DFT results

PBEsol gives Fe3Pt2 (space group I4/mmm) (remark: doubtful: it relaxed to a cell whose proportions differ from the given one's by over 8%) a magnetic moment of 1.80 μ_B/atom.
PBEsol predicts that the (11-20) surface of La2ZnCrO6 (space group R-3) (11.1 Å thick film) has a magnetic moment of 0.20 μ_B/atom.
r2SCAN predicts that PrZnSbO (space group P4/nmm) (remark: doubtful: the cell isn't fully relaxed) has a magnetic moment of 0.51 μ_B/atom.
MS-B86bl gives Cu3O2F2 (space group P21/c) a magnetic moment of 0.43 μ_B/atom.
HSEsol predicts that MnFe2ZnN (space group P4/mmm) has a magnetic moment of 1.71 μ_B/atom.
PBEsol gives the (1 0 0) surface of CeAu4Zn2 (space group I4/mmm) (6.9 Å thick film) a magnetic moment of 0.13 μ_B/atom.
BLYP gives Ni4Cu (space group C2/m) a magnetic moment of 0.40 μ_B/atom.
r2SCAN gives a (100) thin film of CuFeSb (≈8 Å thick, Cu → Ag substitution at the outermost Cu sites) a magnetic moment of 0.86 μ_B/atom.
r2SCAN predicts that Hf2MnO3 (space group P-62c) has a magnetic moment of 0.52 μ_B/atom.
PBEsol predicts that CaMnF6 (space group C2/m) has a magnetic moment of 0.38 μ_B/atom.
sX-LDA predicts that BaRhBiO6 (space group P312) has a magnetic moment of 0.22 μ_B/atom.
r2SCAN+rVV10 predicts that the (11-20) surface of MoMnGaC (space group P-3m1) (4.4 Å thick film) has a magnetic moment of 0.71 μ_B/atom.